DFT results

Q: What does DFT-LDA give for a (101)-oriented TiO2/GeO2 superlattice in the rutile structure (3 and 1 cation planes in turn, stress-free, space group P21/c, the ideal rutile cell's axes, single domain at 0 K and fixed strain) (remark: the same calculation in r2SCAN+rVV10 missed its lab check; undoped rutile TiO2 comes out much too soft)?
A: The lowest principal static dielectric constant is 50.9, the second-largest principal static dielectric constant is 74.2 and the largest principal static dielectric constant is 88.9.

Task: estimate the DFT (PBEsol) result for TiO2 in the rutile structure with Ti partially replaced by Sb and Li (3 and 1, respectively, in 16 formula units) (lowest arrangement found, stress-free, space group C2, the ideal rutile cell's axes a ≤ b, single domain at 0 K and fixed strain) (remark: the same calculation in r2SCAN+rVV10 missed its lab check; the rutile cell can't hold a distortion that may lower it; a very soft mode makes the permittivity uncertain along one axis; functionals disagree over twofold along one direction; its symmetry isn't settled; undoped rutile TiO2 comes out much too soft).
Answer: lowest principal static dielectric constant 70.6, second-largest principal static dielectric constant 114 and lower bound on the highest principal static permittivity 1400

Q: What does DFT (PBEsol) give for TiO2 in the rutile structure with Ti partially replaced by Y and Sb (1 and 1, respectively, in 16 formula units) (lowest arrangement found, stress-free, space group Cm, the ideal rutile cell's axes a ≤ b, single domain at 0 K and fixed strain) (remark: the same calculation in r2SCAN+rVV10 missed its lab check; the rutile cell can't hold a distortion that may lower it; a very soft mode makes the permittivity uncertain along one axis; functionals disagree on how polar it is; the cell is polar, so this may be a frozen ferroelectric's response; undoped rutile TiO2 comes out much too soft)?
A: The lowest principal static dielectric constant is 125, the second-largest principal static dielectric constant is 175 and the largest principal static dielectric constant is 366.

Task: estimate the DFT-LDA result for Bi/Na-substituted SrZrO3 in the perovskite structure (1 Sr-site Bi and 1 Sr-site Na per 8 f.u.) (lowest arrangement found, stress-free, space group Pm, pseudocubic axes a ≤ b ≤ c, single domain at 0 K and fixed strain) (remark: the same calculation in r2SCAN+rVV10 missed its lab check; a very soft mode makes the permittivity uncertain along one axis; functionals give different space groups; the cell is polar, so this may be a frozen ferroelectric's response).
Answer: lowest principal static dielectric constant 37.5, second-largest principal static dielectric constant 50.2 and largest principal static dielectric constant 61.3

Q: What does DFT-LDA give for NaCl-type MgO supercell (16 f.u.) with 2 Al substituting for Mg and 2 N substituting for O (lowest arrangement found, stress-free, space group Fmmm, pseudocubic axes a ≤ b ≤ c, single domain at 0 K and fixed strain) (remark: the same calculation in r2SCAN+rVV10 missed its lab check; r2SCAN+rVV10 misses the rise in permittivity seen in real (Be,Mg)O films)?
A: The lowest principal static dielectric constant is 11.4, the second-largest principal static dielectric constant is 11.9 and the largest principal static dielectric constant is 12.0.

Task: estimate the DFT (PBEsol) result for anatase TiO2 co-doped with 3 V and 1 Li on Ti sites per 16 formula units (lowest arrangement found, stress-free, space group P1, the ideal anatase cell's axes a ≤ b, single domain at 0 K and fixed strain) (remark: the same calculation in r2SCAN+rVV10 missed its lab check; the cell is polar, so this may be a frozen ferroelectric's response).
Answer: lowest principal static dielectric constant 25.8, second-largest principal static dielectric constant 69.6 and largest principal static dielectric constant 83.9

Q: What does DFT (PBEsol) give for perovskite (CaTiO3)_8 containing 1 Ca-site Nd and 1 Ti-site Al (one quasi-random cell, stress-free, space group P1, pseudocubic axes a ≤ b ≤ c, single domain at 0 K and fixed strain) (remark: the same calculation in r2SCAN+rVV10 missed its lab check; the perovskite cell's tilts and polarity may come from its cation order; the cell is polar, so this may be a frozen ferroelectric's response; r2SCAN+rVV10 overestimates undoped CaTiO3's permittivity)?
A: The lowest principal static dielectric constant is 107, the second-largest principal static dielectric constant is 186 and the largest principal static dielectric constant is 266.

Task: estimate the r2SCAN+rVV10 with PBEsol's Born charges and ε∞ result for perovskite CaTiO3 with 1 W for Ti and 1 Ca vacancy in 8 formula units (lowest arrangement found, stress-free, space group P1, pseudocubic axes a ≤ b ≤ c, single domain at 0 K and fixed strain) (remark: this method missed its lab check; the perovskite cell's tilts and polarity may come from its cation order; the cell is polar, so this may be a frozen ferroelectric's response; r2SCAN+rVV10 overestimates undoped CaTiO3's permittivity).
Answer: lowest principal static dielectric constant 104, second-largest principal static dielectric constant 138 and largest principal static dielectric constant 160